DFT results

| Compound | Space group | Case | Theory | Remark | Result |
|---|---|---|---|---|---|
| ScAu2Zn2Ga | P-3m1, #164 | (11-20) facet, 8.9-Å-thick slab | HSE06 | doubtful: it includes the strain energy of another functional's geometry | surface energy 0.94 J/m² |
| CrCo7Rh | Imm2, #44 | - | MACE-MPA-0 (machine-learned potential) | - | speed of sound (shear waves, polycrystal) 3.459 km/s; Debye characteristic temperature from elastic data 509.8 K |
| Fe2PdAl2B2 | Cmmm, #65 | - | MGGAC | - | electronic density of states near the Fermi level (within about 0.4 eV) 0.311 states/eV per atom; spin polarization near EF -7.62 %; max. atomic spin moment ms 1.649 μB |
| Rh2In2Sn | P4/mbm, #127 | (100) facet, 3.5-Å-thick slab | HSE06 | doubtful: it includes the strain energy of another functional's geometry | surface energy 1.32 J/m² |
| LaYSb | P4/nmm, #129 | - | HISS | - | cell volume per atom 31.2 Å3/atom |
| Sr3CaS4 | P4/mmm | - | optB88-vdW | - | calculated widest DOS gap near the Fermi level EF 2.733 eV; calculated occupied-unoccupied gap 2.733 eV |
| Ti2Nb2C3N | R-3m, #166 | (11-20) facet, 6.2-Å-thick slab | r2SCAN+SOC | doubtful: it includes the strain energy of another functional's geometry | surface energy 3.26 J/m² |
| Ag2ZnAlF7 | Imma | Hg substituting for Ag (8-fold site), 1 in 8 | MACE-MPA-0+D3(BJ) (machine-learned potential) | - | substitutional energy 0.41 eV |
| L12 PdCu3 | Pm-3m, #221 | Au_Cu, Au doping level: 3.7% | HSEsol | - | electronic density of states near the Fermi level (within about 0.4 eV) 0.238 states/eV per atom |
| Ba2NH | P-3m1, #164 | (11-20) facet, 9.6-Å-thick slab | r2SCAN | - | ionization energy 1.84 eV |
| AsP3 | Cm, #8 | 2D sheet, 1-layer | LDA | - | calculated Eg (direct) 1.756 eV |
| DyAu2Al2 | P4/nmm, #129 | (100) facet, 4.3-Å-thick slab | PBEsol | - | electronic density of states near the Fermi level (within about 0.2 eV) 1.955 states/eV per atom; spin polarization near EF -67.47 %; max. atomic spin moment ms 4.546 μB |
| Pt5Al | P4/mmm, #123 | (110) facet, 5.9-Å-thick slab | PBEsol | - | calculated electronic band gap 0.00 eV |
| Ir4RhAl5 | P4/mmm, #123 | (110) facet, 4.2-Å-thick slab | rMS-RPBEl | - | vacuum work function 4.90 eV |
| Zr4Ag3AuZn8 | Imm2, #44 | - | HSEsol | - | electronic density of states near the Fermi level (within about 0.4 eV) 0.397 states/eV per atom |
| ZnWO4 | P21/c | (001) surface, 10.3 Å film | r2SCAN+rVV10 | - | calculated Eg (direct) 2.682 eV |
| La2H5 | I41/amd | neutral O interstitial, 28-atom cell, H-rich | PBEsol | - | E_form -5.16 eV |
| SrNi2In2 | - | (001)-cut slab, approximately 10 Å thick, indexed in the ordered unit cell, with Tl on the outermost In sites | mBEEF | doubtful | electronic density of states near the Fermi level (within about 0.2 eV) 0.678 states/eV per atom |
| MgBrAt | C2/m, #12 | 2D sheet, 1-layer | optPBE-vdW | - | effective mass of electrons 0.27 m_e |
| Pd3TlH | Pm-3m, #221 | Hg_Tl, on 1 of 7 sublattice sites | r2SCAN | - | a 4.093 Å; mean distance between the dopant and its 12 nearest neighbours 2.897 Å; relative change in volume per atom -0.267 % |
| Ir3Co | I4/mmm | (100) surface, 7.5 Å film | HSE06 | - | magnetization M 0.84 μ_B/atom |
| Ir2AuZn3 | P4/mmm | (101) surface, 11.6 Å film | r2SCAN+SOC | doubtful: it includes the strain energy of another functional's geometry | surface energy 1.89 J/m² |
| ordered Ba1.5Sr0.5NiBiO6 | P-4m2, #115 | - | r2SCAN | - | electronic density of states near the Fermi level (within about 0.4 eV) 0.175 states/eV per atom; Ba2NiBiO6–Sr2NiBiO6 mixing energy (Fm-3m endmembers as reference) 1.496 meV atom⁻¹ |
| Hf2PtNiSi2 | R3m, #160 | (11-20) facet, 10.4-Å-thick slab | PBEsol | doubtful: the gap is so narrow that the bands may be crossed or inverted | calculated Eg (direct) 0.135 eV |